DFT results

the La2SiO5 (100) (P2_1/c)/BaSiF6 (10-10) (R-3m) heterojunction was studied in r²SCAN+rVV10 with HSE06 band edges, where its valence offset (film less substrate) equals 3.33 eV and its conduction offset (film less substrate) equals -0.75 eV.